Computed values

crystal & space group & case & method & computed band gap [eV] \\
\hline
Sn2HgBi2 & P4/mbm & (100) surface, 4.3 Å film & HSEsol+SOC & 0.0 \\